DFT results

| Crystal | Case | Theory | Remark | Initial-state O 1s binding energy relative to the average for oxygen in the defect-free film [eV] | Initial-state ΔBE(O 1s) vs. the same atom without the defect [eV] |
|---|---|---|---|---|---|
| amorphous In-Ga oxide (In:Ga = 2:1) | O atom (bonded to 2 In and 1 Ga; 3.45 Å from the defect) at an O vacancy (charge +2; the missing O was bonded to 3 In; nearest metals In at 1.8 Å, In at 2.1 Å, In at 2.5 Å, In at 3.3 Å and Ga at 3.3 Å) | r²SCAN | not checked against measurements; a learned potential made the glass; includes a lasting rearrangement of the glass; without the cell's charged background, about 0.2 eV higher per unit of positive charge; with the core hole its sign may differ | -0.38 | -0.10 |
| a-In-Ga-O (cation ratio In:Ga = 1:5) | O atom (bonded to 1 In and 2 Ga; 3.23 Å from the defect) at an O vacancy (charge +2; the missing O was bonded to 1 In and 2 Ga; nearest metals Ga at 2.4 Å, Ga at 2.6 Å, In at 2.6 Å, In at 3.0 Å and Ga at 3.1 Å) | r²SCAN | not checked against measurements; a learned potential made the glass; includes a lasting rearrangement of the glass; without the cell's charged background, about 0.2 eV higher per unit of positive charge; with the core hole its sign may differ | -0.14 | 0.21 |
| amorphous indium gallium zinc oxide with an atomic ratio of In:Ga:Zn = 2:3:1 | O atom (bonded to 2 In and 1 Ga; 2.71 Å from the defect) at interstitial H (charge +1; as a hydroxyl; nearest metals Zn at 2.3 Å, Ga at 2.6 Å, In at 2.6 Å, In at 2.7 Å and Ga at 2.9 Å) | r²SCAN | not checked against measurements; a learned potential made the glass; without the cell's charged background, about 0.2 eV higher per unit of positive charge; with the core hole its sign may differ | -0.07 | 0.14 |